DFT results

AgKBr2 (P-3m1), (0001) biaxial strain, ε = +1.5%
functional: GW (G0W0@PBE)
computed E_g^dir: 4.032 eV

Ti8Si5Ge3 (Pm)
functional: MACE-MPA-0 (machine-learned potential)
E_form: -0.60 eV/atom

Cd2PtZn (P4/mmm)
functional: SevenNet-l3i5 (machine-learned potential)
volume: 18.3 Å3/atom

TaRbCs2Se8 (I-42m)
functional: r2SCAN meta-GGA
bulk modulus: 15 GPa

Sn2Ti2S7Se (P3m1), -1.2% uniaxial strain parallel to [1-100]
functional: PBE+D3(BJ)
strain-induced change in total energy: 1.257 meV per atom
σ_uniaxial (tensile > 0): -1.519 GPa

Al4Ti3 (C2/m)
functional: DFT (PBEsol)
DOS within ~0.2 eV of E_F: 0.739 states/eV per atom

RuScSr2O6 (R-3), keeping the Sr2LaRuO6 lattice
functional: AM05
computed VBM–CBM gap: 0.00 eV

Na4MgAu (I422), +1.5% biaxial strain in the (110) plane
functional: DFT (PBEsol)
out-of-plane strain ε_⊥ for the (110) orientation: -0.937 %

TiHfN2 (P-6m2)
functional: SCAN
DOS within ~0.2 eV of E_F: 0.269 states/eV per atom

NiPtS2 (R3m)
functional: PBE+D3(BJ)
DOS within ~0.2 eV of E_F: 0.577 states/eV per atom
mean Fermi speed: 4.980 10⁵ m/s

Zr2SrBaO6 (Amm2), (001) biaxial strain, ε = +1.2%
functional: SevenNet-0 (machine-learned potential)
strain-induced change in total energy: 3.770 meV per atom
avg. in-plane stress (+ = tension): 3.272 GPa

Ge3Si5C4 (P3m1), at 1.5 GPa
functional: DFT-LDA
volume: 13.8 Å3/atom

Sn3Si5Ge8 (Pmm2)
functional: PET-MAD-S 1.6 (machine-learned potential)
E_form: 0.06 eV/atom

orthorhombic ZnGeN2 (Pna21), (100) biaxial strain, ε = -1.5%
functional: DFT (PBE)
computed E_g^dir: 1.782 eV
experiment: ZnGeN2 (Pna21): band gap 3.4 eV (vapor-liquid-solid grown, photoluminescence)

CuMg4Se5 (I4/mmm), (001) biaxial strain, ε = -0.75%
functional: PET-OMat-S (machine-learned potential)
strain-induced change in total energy: 0.957 meV per atom
avg. in-plane stress (+ = tension): -1.031 GPa

CoZrP (F-43m)
functional: DFT (PBE)
remark: without LO-TO splitting
highest-frequency Γ mode without LO–TO splitting: 289 1/cm